Rh₂O₃/Rh(111) interface with fcc Rh and a thin melt-quenched Rh₂O₃ layer, layer with 45 atoms nm⁻², mean of 2 structures, cell cross-section 100 Å² / LAK + Boltzmann transport (remark: the same calculation in r2SCAN missed its lab check; a learned potential made the layer) / diffuse scattering fraction 1 - p (0 for specular scattering): 0.877 / slope of film resistivity versus inverse thickness per surface, thick-film limit: 4.54 μΩ cm nm
bcc W(100) after random deposition of 3.7 Cl atoms/nm² and subsequent annealing, averaged over 2 independent structures, in-plane cell area 161 Å² / LAK + Boltzmann transport (remark: the same calculation in r2SCAN missed its lab check; the bare face reconstructs in this cell) / diffuse scattering fraction 1 - p (0 for specular scattering): 0.671 / slope of film resistivity versus inverse thickness per surface, thick-film limit: 15.38 μΩ cm nm
fcc Cu(100) roughened by a half-monolayer strip of its own atoms between two straight steps, terraces ~12.6 Å wide, 64 Å² lateral cell / PBEsol + Boltzmann transport (remark: the same calculation in r2SCAN missed its lab check) / diffuse scattering fraction 1 - p (0 for specular scattering): 0.268 / resistivity size-effect coefficient per surface, Δρ × t, thick-film limit, average over current directions: 3.07 μΩ cm nm / per-surface coefficient of the 1/thickness term in thick-film resistivity along [011], parallel to the step edges: 1.41 μΩ cm nm / single-surface contribution to Δρ·d in a thick film with [011̄] current transverse to the steps: 4.72 μΩ cm nm
D513 Ni2Al3(11-20) with one adsorbed N atom per cell, 135 Å² surface supercell / LAK + Boltzmann transport (remark: the same calculation in r2SCAN missed its lab check on pure metals) / diffuse scattering fraction 1 - p (0 for specular scattering): 0.421 / resistivity size-effect coefficient per surface, Δρ × t, thick-film limit, average over current directions: 13.29 μΩ cm nm / (ρ_film − ρ0)·t/2 for a thick film with two identical surfaces, j ∥ [0001]: 15.56 μΩ cm nm / (ρ_film − ρ0)·t/2 for a thick film with two identical surfaces, j ∥ [11̄00]: 11.02 μΩ cm nm / diffuse surface scattering cross section per defect: 47.5 Å² / added resistivity × thickness versus the clean surface, scaled to one defect per nm²: 15.00 μΩ cm nm
CsCl-structured OsAl(110) with 1 C adatom/cell, 102 Å² surface supercell / LAK + Boltzmann transport (remark: the same calculation in r2SCAN missed its lab check on pure metals; the bare face reconstructs in this cell) / diffuse scattering fraction 1 - p (0 for specular scattering): 0.630 / resistivity size-effect coefficient per surface, Δρ × t, thick-film limit, average over current directions: 6.97 μΩ cm nm / (ρ_film − ρ0)·t/2 for a thick film with two identical surfaces, j ∥ [001]: 3.58 μΩ cm nm / (ρ_film − ρ0)·t/2 for a thick film with two identical surfaces, j ∥ [11̄0]: 10.37 μΩ cm nm / diffuse surface scattering cross section per defect: 7.5 Å² / added resistivity × thickness versus the clean surface, scaled to one defect per nm²: 0.83 μΩ cm nm
Al-terminated Os2Al3-type Ru2Al3(001) with a flat, clean surface, cut with its top layer 1.51 Å above the next (Ru) layer, primitive surface cell / LAK + Boltzmann transport (remark: the same calculation in r2SCAN missed its lab check on pure metals) / diffuse scattering fraction 1 - p (0 for specular scattering): 0.004 / slope of film resistivity versus inverse thickness per surface, thick-film limit: 0.07 μΩ cm nm / degree of diffuse electron scattering 1 - p without relaxation (0 when purely specular): 0.003 / surface-scattering contribution to the resistivity–thickness product per surface, thick-film limit, for fully diffuse scattering (p = 0): 17.52 μΩ cm nm
hcp Ru(0001) with one adsorbed O atom per cell, 101 Å² surface cell / LAK + Boltzmann transport (remark: the same calculation in r2SCAN missed its lab check) / diffuse scattering fraction 1 - p (0 for specular scattering): 0.429 / slope of film resistivity versus inverse thickness per surface, thick-film limit: 3.08 μΩ cm nm / diffuse surface scattering cross section per defect: 39.9 Å² / added resistivity × thickness versus the clean surface, scaled to one defect per nm²: 2.86 μΩ cm nm
clean, atomically flat fcc Ir(311), primitive surface unit cell / LAK + Boltzmann transport (remark: the same calculation in r2SCAN missed its lab check) / diffuse scattering fraction 1 - p (0 for specular scattering): 0.705 / resistivity size-effect coefficient per surface, Δρ × t, thick-film limit, average over current directions: 5.20 μΩ cm nm / (ρ_film − ρ0)·t/2 for a thick film with two identical surfaces, j ∥ [011̄]: 3.54 μΩ cm nm / (ρ_film − ρ0)·t/2 for a thick film with two identical surfaces, j ∥ [23̄3̄]: 6.86 μΩ cm nm / degree of diffuse electron scattering 1 - p without relaxation (0 when purely specular): 0.703 / surface-scattering contribution to the resistivity–thickness product per surface, thick-film limit, for fully diffuse scattering (p = 0): 7.37 μΩ cm nm
Al-terminated θ-CuAl2(110) with 8.0 H atoms per nm², deposited at random and annealed, mean of 2 samples, cut with its top layer 1.35 Å above the next (Al) layer, termination variant 1, 163 Å² surface cell / r²SCAN + Boltzmann transport (remark: this method missed its lab check on pure metals) / diffuse scattering fraction 1 - p (0 for specular scattering): 0.806 / resistivity size-effect coefficient per surface, Δρ × t, thick-film limit, average over current directions: 10.55 μΩ cm nm / (ρ_film − ρ0)·t/2 for a thick film with two identical surfaces, j ∥ [001]: 9.74 μΩ cm nm / (ρ_film − ρ0)·t/2 for a thick film with two identical surfaces, j ∥ [11̄0]: 11.36 μΩ cm nm
C54 TiSi2(001) with a flat, clean surface, primitive surface cell, with a the shortest axis and c the longest / LAK + Boltzmann transport (remark: the same calculation in r2SCAN missed its lab check on pure metals; the bare face reconstructs in a wider cell) / diffuse scattering fraction 1 - p (0 for specular scattering): 0.090 / resistivity size-effect coefficient per surface, Δρ × t, thick-film limit, average over current directions: 1.48 μΩ cm nm / (ρ_film − ρ0)·t/2 for a thick film with two identical surfaces, j ∥ [100]: 1.03 μΩ cm nm / (ρ_film − ρ0)·t/2 for a thick film with two identical surfaces, j ∥ [010]: 1.93 μΩ cm nm / degree of diffuse electron scattering 1 - p without relaxation (0 when purely specular): 0.079 / surface-scattering contribution to the resistivity–thickness product per surface, thick-film limit, for fully diffuse scattering (p = 0): 16.36 μΩ cm nm
D022 Al3Hf(112) with one adsorbed N atom per cell, 116 Å² surface supercell / PBEsol + spin-orbit coupling + Boltzmann transport (remark: the same calculation in r2SCAN missed its lab check on pure metals) / diffuse scattering fraction 1 - p (0 for specular scattering): 0.900 / resistivity size-effect coefficient per surface, Δρ × t, thick-film limit, average over current directions: 24.06 μΩ cm nm / (ρ_film − ρ0)·t/2 for a thick film with two identical surfaces, j ∥ [111̄]: 29.95 μΩ cm nm / (ρ_film − ρ0)·t/2 for a thick film with two identical surfaces, j ∥ [11̄0]: 18.16 μΩ cm nm / diffuse surface scattering cross section per defect: 21.1 Å² / added resistivity × thickness versus the clean surface, scaled to one defect per nm²: 5.63 μΩ cm nm
Si-terminated fluorite CoSi2(111) with one surface Co vacancy per cell, cut with its top layer 0.77 Å above the next (Co) layer, 147 Å² surface cell / LAK + Boltzmann transport (remark: the same calculation in r2SCAN missed its lab check on pure metals) / diffuse scattering fraction 1 - p (0 for specular scattering): 0.646 / slope of film resistivity versus inverse thickness per surface, thick-film limit: 12.32 μΩ cm nm / diffuse surface scattering cross section per defect: 51.2 Å² / added resistivity × thickness versus the clean surface, scaled to one defect per nm²: 9.75 μΩ cm nm